Compound & Theory & Remark & Result \\
\hline
rhombohedral B$_{6}$P(01-12) on top of rhombohedral B$_{6}$As(01-12) & r²SCAN+rVV10 with HSE06 band edges & - & barrier height for holes going from B$_{6}$P to B$_{6}$As -0.0835 eV; barrier height for electrons going from B$_{6}$As to B$_{6}$P -0.272 eV \\
Pnma LaYO3(100) on R-3m KDyS2(10-14) & r²SCAN+rVV10 with HSE06 band edges & 4f levels left out & barrier height for holes going from LaYO$_{3}$ to KDyS$_{2}$ -1.29 eV; barrier height for electrons going from KDyS$_{2}$ to LaYO$_{3}$ 1.90 eV \\
cubic CdTe(100) on top of monoclinic CuNbO$_{3}$(110) & r²SCAN+rVV10 with HSE06 band edges & - & barrier height for holes going from CdTe to CuNbO$_{3}$ 1.17 eV; barrier height for electrons going from CuNbO$_{3}$ to CdTe 0.217 eV \\
tetragonal GeO$_{2}$(100) on top of cubic GaN(100) & r²SCAN+rVV10 with HSE06 band edges & - & barrier height for holes going from GeO$_{2}$ to GaN -1.33 eV; barrier height for electrons going from GaN to GeO$_{2}$ -0.589 eV \\
tetragonal LaOCl(001) on top of tetragonal MgGeP$_{2}$(001) & r²SCAN+rVV10 with HSE06 band edges & - & barrier height for holes going from LaOCl to MgGeP$_{2}$ -2.75 eV; barrier height for electrons going from MgGeP$_{2}$ to LaOCl 0.767 eV \\
cubic SrF$_{2}$(111) on top of trigonal Li$_{2}$CeP$_{2}$(0001) & r²SCAN+rVV10 with HSE06 band edges & - & barrier height for holes going from SrF$_{2}$ to Li$_{2}$CeP$_{2}$ -5.27 eV; barrier height for electrons going from Li$_{2}$CeP$_{2}$ to SrF$_{2}$ 2.37 eV \\
I41/amd ZrSiO4(110) on P-31m BaSb2O6(11-20) & r²SCAN+rVV10 with HSE06 band edges & - & barrier height for holes going from ZrSiO$_{4}$ to BaSb$_{2}$O$_{6}$ -0.301 eV; barrier height for electrons going from BaSb$_{2}$O$_{6}$ to ZrSiO$_{4}$ 1.32 eV \\
tetragonal InGaSb$_{2}$(100) [zincblende (110)] on top of orthorhombic Ba$_{5}$Sb$_{4}$(201) & r²SCAN+rVV10 with HSE06 band edges & - & barrier height for holes going from InGaSb$_{2}$ to Ba$_{5}$Sb$_{4}$ 0.304 eV; barrier height for electrons going from Ba$_{5}$Sb$_{4}$ to InGaSb$_{2}$ -0.298 eV \\
Fm-3m CaS(100) on C2/m Al2O3(100) & r²SCAN+rVV10 with HSE06 band edges & - & barrier height for holes going from CaS to Al$_{2}$O$_{3}$ 2.76 eV; barrier height for electrons going from Al$_{2}$O$_{3}$ to CaS -0.481 eV \\
Fm-3m NaCl(110) on Pnnm CaBr2(110), fit 2 & r²SCAN+rVV10 with HSE06 band edges & - & barrier height for holes going from NaCl to CaBr$_{2}$ -0.938 eV; barrier height for electrons going from CaBr$_{2}$ to NaCl -0.138 eV \\
P4/nmm PrOBr(001) on I4/mmm Rb2CaH4(001) & r²SCAN+rVV10 with HSE06 band edges & 4f levels left out & barrier height for holes going from PrOBr to Rb$_{2}$CaH$_{4}$ -2.66 eV; barrier height for electrons going from Rb$_{2}$CaH$_{4}$ to PrOBr -1.70 eV \\
cubic MgS(100) on top of cubic In$_{2}$O$_{3}$(100) & r²SCAN+rVV10 with HSE06 band edges & - & barrier height for holes going from MgS to In$_{2}$O$_{3}$ 0.926 eV; barrier height for electrons going from In$_{2}$O$_{3}$ to MgS 2.16 eV \\
Fd-3m MgAl2O4(111) on Pmc21 ScAlN2(100) [wurtzite (11-20)] & r²SCAN+rVV10 with HSE06 band edges & - & barrier height for holes going from MgAl$_{2}$O$_{4}$ to ScAlN$_{2}$ -3.27 eV; barrier height for electrons going from ScAlN$_{2}$ to MgAl$_{2}$O$_{4}$ -0.206 eV \\
rhombohedral Ga$_{2}$O$_{3}$(0001) on top of rhombohedral RhF$_{3}$(0001), coincidence cell 2 & r²SCAN+rVV10 with HSE06 band edges & - & barrier height for holes going from Ga$_{2}$O$_{3}$ to RhF$_{3}$ 0.113 eV; barrier height for electrons going from RhF$_{3}$ to Ga$_{2}$O$_{3}$ 1.54 eV \\
cubic MgS(100) on top of tetragonal Pb$_{2}$ZrTiO$_{6}$(110) [perovskite (100)] & r²SCAN+rVV10 with HSE06 band edges & - & barrier height for holes going from MgS to Pb$_{2}$ZrTiO$_{6}$ 0.506 eV \\
orthorhombic LaYO$_{3}$(001) on top of SiC(110) [F-43m] & r²SCAN+rVV10 with HSE06 band edges & - & barrier height for holes going from LaYO$_{3}$ to SiC -1.68 eV; barrier height for electrons going from SiC to LaYO$_{3}$ 2.46 eV \\